Computed values

* Sn2Nb4CN [P-3m1]: DFT-r2SCAN d_NN(Nb–N) 2.18 Å, d_NN(Nb–C) 2.20 Å, d_NN(Nb–Sn) 2.97 Å
* BaSr12Ca6 [R-3]: DFT-r2SCAN Sr–Sr nearest-neighbor distance 4.08 Å, d_NN(Sr–Ca) 4.11 Å, d_NN(Ba–Sr) 4.29 Å
* Li13P4N10Br3 [Fm-3m]: DFT-r2SCAN d_NN(P–N) 1.57 Å, d_NN(Li–N) 2.09 Å, d_NN(Li–Br) 2.43 Å
* Bi2Sc4AsTe [P2/m]: r2SCAN+rVV10 d_NN(Sc–As) 2.77 Å, d_NN(Sc–Bi) 2.91 Å, d_NN(Sc–Te) 2.92 Å
* Ti3Cu4Si6 [I4/mmm]: DFT-r2SCAN Si–Si nearest-neighbor distance 2.25 Å, d_NN(Cu–Si) 2.31 Å, d_NN(Ti–Si) 2.61 Å
* YbBe2H6 [P-1]: DFT-r2SCAN d_NN(Be–H) 1.40 Å, d_NN(Yb–H) 2.22 Å
* Nb2FeSe4 [C2/m]: DFT-r2SCAN d_NN(Fe–Se) 2.52 Å, d_NN(Nb–Se) 2.58 Å
* ZnRu2Y2 [C2/c]: DFT-r2SCAN Ru–Ru nearest-neighbor distance 2.46 Å, d_NN(Ru–Zn) 2.60 Å, d_NN(Y–Ru) 2.92 Å
* Sn4OSe3 [Pmn21]: r2SCAN+rVV10 d_NN(Sn–O) 2.10 Å, d_NN(Sn–Se) 2.68 Å
* Y3IrGa3 [C2/m]: DFT-r2SCAN d_NN(Ir–Ga) 2.49 Å, Ga–Ga nearest-neighbor distance 2.58 Å, d_NN(Y–Ga) 2.98 Å
* ZrSrSb [P4/nmm]: r2SCAN+rVV10 d_NN(Zr–Sb) 3.06 Å, d_NN(Sr–Sb) 3.29 Å
* Fe12Dy2P7 [Pm]: DFT-r2SCAN d_NN(Fe–P) 2.20 Å, d_NN(Dy–P) 2.80 Å
* K3GdSb2O6 [P-3m1]: DFT-r2SCAN d_NN(Sb–O) 1.93 Å, d_NN(Gd–O) 2.29 Å, d_NN(K–O) 2.85 Å
* ZrCu4Se4 [I-42m]: DFT-r2SCAN d_NN(Cu–Se) 2.44 Å, d_NN(Zr–Se) 2.54 Å
* PuIClF [R3m]: r2SCAN+rVV10 d_NN(Pu–F) 2.39 Å, d_NN(Pu–Cl) 2.92 Å, d_NN(I–F) 3.27 Å
* InCrTi2 [P4/mmm]: DFT-r2SCAN d_NN(Ti–Cr) 2.63 Å, d_NN(Ti–In) 2.94 Å
* Ga2Pb5Cl12 [C2/m]: r2SCAN+rVV10 d_NN(Ga–Cl) 2.69 Å, d_NN(Pb–Cl) 2.82 Å
* Sr2Au6Sn [Fm-3m]: DFT-r2SCAN d_NN(Au–Sn) 2.71 Å, d_NN(Sr–Au) 3.38 Å
* copper indium sulfide (CuInS2) [Pnma]: DFT-r2SCAN d_NN(Cu–S) 2.20 Å, d_NN(In–S) 2.59 Å
* Sr3In6Sn5 [Pmmn]: DFT-r2SCAN d_NN(In–Sn) 2.88 Å, d_NN(Sr–Sn) 3.50 Å
* LiCeF4 [I41/a]: r2SCAN+U d_NN(Li–F) 1.89 Å, d_NN(Ce–F) 2.37 Å
* AuLa2Ge3 [Fmmm]: DFT-r2SCAN Ge–Ge nearest-neighbor distance 2.47 Å, d_NN(Au–Ge) 2.50 Å, d_NN(La–Ge) 3.29 Å, d_NN(La–Au) 3.33 Å
* Cs3RbCd2Sn2 [Pm]: DFT-r2SCAN d_NN(Cd–Sn) 2.77 Å, d_NN(Rb–Sn) 3.98 Å, d_NN(Cs–Rb) 4.00 Å, d_NN(Cs–Sn) 4.00 Å, Cs–Cs nearest-neighbor distance 4.02 Å
* barium zinc fluoride (BaZnF4) [I4/mcm]: DFT-r2SCAN d_NN(Zn–F) 1.94 Å, d_NN(Ba–F) 2.65 Å
* KSr2IrH8 [P-3m1]: DFT-r2SCAN d_NN(Ir–H) 1.67 Å, d_NN(Sr–H) 2.43 Å, d_NN(K–H) 2.94 Å
* K6Si2OS6 [P21/c]: r2SCAN+rVV10 d_NN(Si–O) 1.63 Å, d_NN(Si–S) 2.12 Å, d_NN(K–S) 3.09 Å
* RhNi3Fe [P1]: DFT-r2SCAN d_NN(Fe–Ni) 2.47 Å, Ni–Ni nearest-neighbor distance 2.48 Å, d_NN(Fe–Rh) 2.50 Å, d_NN(Ni–Rh) 2.52 Å
* CoLaCa [C2/m]: r2SCAN+rVV10 Co–Co nearest-neighbor distance 2.25 Å, d_NN(La–Co) 2.81 Å, d_NN(Ca–Co) 2.89 Å
* FeSe2O6 [P21/c]: r2SCAN+U d_NN(Se–O) 1.68 Å, d_NN(Fe–O) 1.89 Å
* Mg2Ru2Sn [P4/mbm]: DFT-r2SCAN Ru–Ru nearest-neighbor distance 2.43 Å, d_NN(Ru–Sn) 2.58 Å, d_NN(Mg–Ru) 2.84 Å
* face-centered cubic yttrium: DFT-r2SCAN Y–Y nearest-neighbor distance 3.61 Å
* Co4ScGe2 [P42/mnm]: DFT-r2SCAN d_NN(Co–Ge) 2.37 Å, d_NN(Sc–Ge) 2.82 Å